Computed values

We ran PET-OMat-S (machine-learned potential) on Nb2RuC (P63/mmc) (remark: without LO-TO splitting) and found that its highest Γ-point phonon frequency is 624 cm-1.

When CdZnTe2 (R3m) is calculated with LDA (remark: without LO-TO splitting), the highest Γ-point phonon frequency is 182 cm-1.

We ran MACE-MPA-0+D3(BJ) (machine-learned potential) on Sb2SSeTe (R3m) (remark: without LO-TO splitting) and found that its highest Γ-point phonon frequency is 236 cm-1.

We ran PBEsol on Na2La2Sn3O10 (I4/mmm) (remark: without LO-TO splitting) and found that its highest Γ-point phonon frequency is 791 cm-1.

When anti-NiAs-type niobium mononitride is calculated with PET-OMat-S (machine-learned potential) (remark: without LO-TO splitting), the highest Γ-point phonon frequency is 643 cm-1.

We ran PBE on CuAg3Cl4 (P-43m) (remark: without LO-TO splitting) and found that its highest Γ-point phonon frequency is 214 cm-1.

When Sc4GaAl3N8 (Pm) is calculated with PET-OMAD-S (machine-learned potential) (remark: without LO-TO splitting), the highest Γ-point phonon frequency is 758 cm-1.

We ran Tersoff (force field) on SiGe7 (P-43m) (remark: without LO-TO splitting) and found that its highest Γ-point phonon frequency is 411 cm-1.